{"compound": "clean (110) surface of tungsten", "system": "reaction WF6 → WF5* + F* at a full inhibitor layer of butanethiol (bound by BuSH → C4H9S* + ½ H2; 6.1 per nm²), supercell area 1.48 nm², p_gas = 10 Pa", "method": "transition-state theory on r²SCAN+rVV10", "remark": "not checked against measurements; from a constrained structure, not a true saddle; its electronic state is in doubt; the adsorbed precursor is ionized, so this holds only at about one per cell; the inhibitors move aside, over an unknown barrier; the top may be a constrained point on the way into the layer; with estimated vibrations", "Arrhenius activation energy Ea with the adsorbed state as initial state, T = 400 °C [eV]": 2.79, "lg(A/s⁻¹) for the forward reaction of the adsorbed reactant, T = 400 °C": 12.2, "common logarithm of the forward reaction rate coefficient (per second, from the adsorbed state) at 400 °C": -8.7}
{"compound": "clean C54-TiSi2(001) surface", "system": "reaction MoCl5 → MoCl4* + Cl* at a full inhibitor layer of ethanol (bound by EtOH → C2H5O* + H*; 5.1 per nm²), supercell area 1.57 nm², p_gas = 10 Pa", "method": "transition-state theory on r²SCAN+rVV10", "remark": "not checked against measurements; from a constrained structure, not a true saddle; the adsorbed precursor is ionized, so this holds only at about one per cell; the inhibitors move aside, over an unknown barrier; the slab has a lower form; the top may be a constrained point on the way into the layer; with estimated vibrations", "Arrhenius activation energy Ea with the adsorbed state as initial state, T = 400 °C [eV]": 0.55, "lg(A/s⁻¹) for the forward reaction of the adsorbed reactant, T = 400 °C": 12.2, "common logarithm of the forward reaction rate coefficient (per second, from the adsorbed state) at 400 °C": 8.0, "log10 of the gross forward rate per site in s⁻¹ at 400 °C, not corrected for the reverse reaction": 4.1}
{"compound": "bare Cu(111)", "system": "reaction Al(iBu)3 → C12H26Al* + H* (by C-H scission; Al(iBu)3 = triisobutylaluminium) at a full inhibitor layer of aniline (bound by aniline → C6H6N* + ½ H2; 5.4 per nm²), 1.48 nm² cell, gas at 10 Pa", "method": "transition-state theory on rev-vdW-DF2//r²SCAN+rVV10", "remark": "not checked against measurements; a surface atom is drawn up, over an unknown barrier; an unconfirmed saddle; with estimated vibrations", "Arrhenius activation energy Ea with the adsorbed state as initial state, T = 250 °C [eV]": 1.86, "common logarithm of the forward reaction rate coefficient (per second, from the adsorbed state) at 250 °C": -4.6, "log10 of the reactive sticking probability at 250 °C": -19.1}
{"compound": "AlN(0001), with NH2 on three in four of the top Al atoms and NH3 on the rest, carrying the product of Mo(cht)(CO)3 → Mo(cht)(CO)2* + CO", "system": "reaction Mo(cht)(CO)2* + H2 → Mo(cht)(CO)2(H2) (which leaves the surface), supercell area 1.00 nm², p_gas = 10 Pa", "method": "transition-state theory on r²SCAN+rVV10", "remark": "not checked against measurements; a higher saddle may lie on the way; an unconfirmed saddle; the polar slab has an unscreened field", "Arrhenius activation energy Ea with the adsorbed state as initial state, T = 250 °C [eV]": 0.66, "lg(A/s⁻¹) for the forward reaction of the adsorbed reactant, T = 250 °C": 11.5, "common logarithm of the forward reaction rate coefficient (per second, from the adsorbed state) at 250 °C": 5.1, "log10 of the reactive sticking probability at 250 °C": -7.3}
{"compound": "methylated amorphous SiO2 (a model of SiOCH), with 2.8 Si-CH3 and 1.4 OH per nm², carrying the product of O-H* + Mo(C6H6)2 → O-Mo(C6H6)(C6H6·H)*", "system": "reaction Mo(C6H6)(C6H6·H)* + H2 → Mo(C6H6·H)(H2)* + C6H6 (with the co-reactant's H-H bond parted), supercell area 1.45 nm², p_gas = 10 Pa", "method": "transition-state theory on optB88-vdW//r²SCAN+rVV10", "remark": "not checked against measurements; a lower path may exist; one patch of a glass that a learned potential made; the slab may have a lower form", "Arrhenius activation energy Ea with the adsorbed state as initial state, T = 250 °C [eV]": 0.78, "common logarithm of the forward reaction rate coefficient (per second, from the adsorbed state) at 250 °C": 3.7, "log10 of the reactive sticking probability at 250 °C": -8.9}
{"compound": "bare noncrystalline HfO2", "system": "reaction [C2H6N]* + Ru(EtCp)2 → EtCp* + [C2H6N]Ru(EtCp) (Ru(EtCp)2 = bis(ethylcyclopentadienyl)ruthenium) at a full inhibitor layer of (dimethylamino)trimethylsilane (bound by SiMe3(NMe2) → SiC3H9* + C2H6N*; 0.8 per nm²), supercell area 1.19 nm², p_gas = 10 Pa", "method": "transition-state theory on optB88-vdW//r²SCAN+rVV10", "remark": "not checked against measurements; an unconfirmed saddle; one patch of a glass that a learned potential made; with estimated vibrations", "Arrhenius activation energy Ea with the adsorbed state as initial state, T = 250 °C [eV]": 3.56, "common logarithm of the forward reaction rate coefficient (per second, from the adsorbed state) at 250 °C": -20.4, "log10 of the reactive sticking probability at 250 °C": -27.2}
{"compound": "amorphous Si3N4 with surface densities of 4.3 NH2 and 4.3 NH per nm²", "system": "reaction N-H* + Cu(hfac)2 → N-Cu(hfac)* + Hhfac (Cu(hfac)2 = bis(hexafluoroacetylacetonato)copper), supercell area 2.33 nm², p_gas = 10 Pa", "method": "transition-state theory on rev-vdW-DF2//r²SCAN+rVV10", "remark": "this method missed its lab check on sticking probabilities; a lower, reacted state exists; an unconfirmed saddle; its edge-sharing tetrahedra may be unusually reactive; one patch of a glass that a learned potential made; the saddle may be that of another motion; the slab has a lower form; with estimated vibrations", "Arrhenius activation energy Ea with the adsorbed state as initial state, T = 250 °C [eV]": 1.10, "common logarithm of the forward reaction rate coefficient (per second, from the adsorbed state) at 250 °C": 2.2, "log10 of the backward rate constant (s⁻¹) at 250 °C": 9.1, "log10 of the reactive sticking probability at 250 °C": -4.8}
{"compound": "clean (0001) surface of ruthenium", "system": "reaction Hf(NMe2)4 → C8H23HfN4* + H* (by C-H scission; Hf(NMe2)4 = tetrakis(dimethylamido)hafnium) at a full inhibitor layer of 1-hexene (bound by BuCHCH2 → C6H11* + ½ H2; 4.4 per nm²), supercell area 1.57 nm², p_gas = 10 Pa", "method": "transition-state theory on optB88-vdW//r²SCAN+rVV10", "remark": "not checked against measurements; the inhibitors move aside, over an unknown barrier; with estimated vibrations", "Arrhenius activation energy Ea with the adsorbed state as initial state, T = 250 °C [eV]": 2.57, "common logarithm of the forward reaction rate coefficient (per second, from the adsorbed state) at 250 °C": -16.2, "log10 of the backward rate constant (s⁻¹) at 250 °C": 6.8, "log10 of the reactive sticking probability at 250 °C": -27.1}